HSE06 run on nitrogen-on-oxygen substitutional defect in InGaZnO₄ (amorphous, low density, 5.24 g/cm³), on a fourfold-coordinated O site with Zn (1.99, 2.00 Å) and In (2.05, 2.16 Å) neighbors in the defect-free host (remark: a learned potential made the glass; not checked against measurements, and a related check on crystals missed; a single hole may be bound too weakly; one site in one model) finished: defect correlation energy U_eff = -0.30 eV
HSE06 run on O vacancy near the interface of SiO₂ on Si₃N₄, interface 2, depth 1.4 Å into a-SiO₂, 2 silicon neighbors (remark: one site in one model; the defect moves or rebonds away from this site; this method missed its lab check) finished: effective U for charge state +1 = -0.60 eV
HISS run on an O vacancy near the interface of SiO2 on Si(110), 5.5 Å into the amorphous SiO2 from interface 2, at a site bonded to 2 Si (remark: one site in one model; not converged with the cell's size; the same calculation in HSE06 missed its lab check) finished: effective U for charge state +1 = -1.04 eV
HSE06 run on interstitial H near SiO₂ on the (0001) and (000-1) faces of 4H-SiC, 4.1 Å into the amorphous SiO2 from interface 2, the C face, (000-1), of 4H-SiC against SiO2, bonded to 1 O at charge +1, bonded to 1 Si at charge -1 (remark: one site in one model; this method missed its lab check) finished: effective U for charge state 0 = -1.65 eV
HISS run on substitutional N on the O site in amorphous In-Zn-O (In:Zn = 1:5), at the oxygen site with four zinc nearest neighbours at 1.96, 1.99, 2.01 and 2.09 Å prior to defect formation (remark: a learned potential made the glass; not checked against measurements, and a related check on crystals missed; a single hole may be bound too weakly; one site in one model) finished: defect correlation energy U_eff = -0.21 eV
HSE06 run on self-trapped holes (a peroxide at charge +2) in amorphous In-Ga oxide (In:Ga = 2:1), on atoms within a few Å of an O site at the top of the valence band, originally bonded to In at 2.14 Å, In at 2.19 Å, In at 2.20 Å, In at 2.27 Å (remark: a learned potential made the glass; not checked against measurements, and a related check on crystals missed; a single hole may be bound too weakly; one site in one model) finished: defect correlation energy U_eff = -0.77 eV
DD-PBE0 run on nitrogen substituting for oxygen in amorphous indium gallium zinc oxide (In:Ga:Zn = 4:1:1), O site with d(O–Ga) = 2.07 Å and d(O–In) = 2.18, 2.19, 2.20 Å in the defect-free cell (remark: a learned potential made the glass; not checked against measurements, and a related check on crystals missed; a single hole may be bound too weakly; one site in one model) finished: defect correlation energy U_eff = 0.19 eV
HISS run on oxygen vacancy near the Al₂O₃/Si(001) interface, in amorphous Al₂O₃, 6.7 Å from interface 1 (Al₂O₃ on the top Si(001) surface), site bonded to 3 Al (remark: one site in one model; includes a wider rearrangement of the stack; not converged with the cell's size; a lower structure may be missing; the same calculation in HSE06 missed its lab check) finished: effective U for charge state +1 = -0.01 eV
DD-PBE0 run on nitrogen substituting for oxygen in amorphous indium gallium zinc oxide (In:Ga:Zn = 4:2:3), site average (remark: a learned potential made the glass; not checked against measurements, and a related check on crystals missed; a single hole may be bound too weakly) finished: defect correlation energy U_eff = 0.06 eV
TASK run on an O vacancy near the interface of HfO2/SiO2 on Si(001), 2.7 Å into the amorphous HfO2 from interface 2, the first interface of SiO2 with HfO2, at a site bonded to 3 Hf (remark: one site in one model; a lower structure may be missing; the same calculation in HSE06 missed its lab check) finished: effective U for charge state +1 = 0.21 eV
HISS run on O_i defect in amorphous In-Ga oxide, cation ratio In:Ga = 1:2, peroxide dumbbell when relaxed at charge 0, O–Ga 2.00 Å and O–In 2.27 Å at one end, O–Ga 1.91/2.02 Å at the other (remark: a learned potential made the glass; not checked against measurements, and a related check on crystals missed; a single hole may be bound too weakly; one site in one model) finished: defect correlation energy U_eff = -0.14 eV
DD-PBE0 run on interstitial O in amorphous In-Ga-Zn oxide (In:Ga:Zn = 1:3:6), at a site where it rests at charge 0 as a peroxide ion, with O bonded to Ga at 1.92 Å, Zn at 2.02 Å, and O bonded to Zn at 2.05 Å, Zn at 2.06 Å, In at 2.65 Å (remark: a learned potential made the glass; not checked against measurements, and a related check on crystals missed; a single hole may be bound too weakly; one site in one model) finished: defect correlation energy U_eff = -0.93 eV
HSE06 run on interstitial O₂ molecule in amorphous In-Ga-Zn oxide (In:Ga:Zn = 10:1:1), average over sites adjacent to voids (remark: a learned potential made the glass; not checked against measurements, and a related check on crystals missed) finished: defect correlation energy U_eff = 0.14 eV
r2SCAN run on substitutional N on the O site in amorphous In-Ga-O (In:Ga = 1:5), at the oxygen site whose three bonds to gallium measured 1.84, 1.84 and 1.92 Å before defect formation (remark: a learned potential made the glass; not checked against measurements, and a related check on crystals missed; a single hole may be bound too weakly; one site in one model; includes a lasting rearrangement of the glass) finished: defect correlation energy U_eff = 0.01 eV
HSE06 run on near-interfacial O_i defect in an a-HfO₂/a-InGaZnO₄ stack, 0.5 Å into the amorphous HfO2 from interface 1, bonded to 1 Hf + 1 O + 1 Zn at charge 0, bonded to 1 Hf + 1 In + 1 Zn at charge -2 (remark: one site in one model; includes a wider rearrangement of the stack; not converged with the cell's size; its depth differs with its charge; this method missed its lab check) finished: effective U for charge state -1 = -1.28 eV
HISS run on V_O near the a-ZrO₂/a-SiO₂ interface, interface 1, depth 3.1 Å into a-SiO₂, 2 silicon neighbors (remark: one site in one model; the same calculation in HSE06 missed its lab check) finished: effective U for charge state +1 = -1.13 eV